At the r²SCAN+rVV10 level, diselenium dichloride [P2_1/c] shows a ⟨q_Bader⟩(Se) of 0.36 e and a ⟨q_Bader⟩(Cl) of -0.36 e. At the DFT (r2SCAN) level, Y6C2ON2 [C2/m] shows a ⟨q_Bader⟩(Y) of 1.77 e, a ⟨q_Bader⟩(C) of -2.28 e, a ⟨q_Bader⟩(O) of -1.53 e and a ⟨q_Bader⟩(N) of -2.00 e. According to r²SCAN+U, Ba8Y4CuW3O24 [I4/mmm] has a ⟨q_Bader⟩(Ba) of 1.58 e, a ⟨q_Bader⟩(Y) of 2.19 e, a ⟨q_Bader⟩(Cu) of 1.20 e, a ⟨q_Bader⟩(W) of 3.22 e and a ⟨q_Bader⟩(O) of -1.34 e. At the DFT (r2SCAN) level, L21 LaAu2In shows a ⟨q_Bader⟩(La) of 1.61 e, a ⟨q_Bader⟩(Au) of -0.97 e and a ⟨q_Bader⟩(In) of 0.33 e.